Pt substituting for Pd in Pd2Cu2Sn (space group C2/m) (1 in 12) was studied in DFT-LDA, where its DOS within ~0.4 eV of E_F equals 0.379 states/eV per atom. A neutral Cr antisite on the Mo site in Hf2Mo3Cr (space group R-3m) (24-atom host supercell) was studied in r2SCAN+rVV10, where its DOS within ~0.4 eV of E_F equals 0.594 states/eV per atom. Within r2SCAN-L, Zr8Al2C3N3 (space group P-3m1) is found to have a DOS within ~0.4 eV of E_F of 0.284 states/eV per atom. V6WGe (space group Pm-3) was studied in HSE06 hybrid DFT, where its DOS within ~0.4 eV of E_F equals 0.578 states/eV per atom. Sc4C2Bi (space group R-3m) was studied in HSE06 hybrid DFT, where its DOS within ~0.4 eV of E_F equals 0.429 states/eV per atom. Within r2SCAN meta-GGA, F substituting for O (site 2 of 3) in Ba2SrTaO6 (space group P21/c) (1 in 24) is found to have a DOS within ~0.4 eV of E_F of 0.837 states/eV per atom. Ge substituting for Si in Pd4Si (space group Fdd2) (12.5% Ge-doped) was studied in r2SCAN meta-GGA (remark: doubtful: the cells may differ in a second way, such as a distortion that only some of them made, so their differences needn't come from the stated change), where its DOS within ~0.4 eV of E_F equals 0.433 states/eV per atom. Within r2SCAN meta-GGA, a neutral Br self-interstitial in YbBi2O4Br (space group P4/mmm) (32-atom host supercell) (remark: doubtful: two programs disagree under PBEsol) is found to have a DOS within ~0.4 eV of E_F of 0.353 states/eV per atom.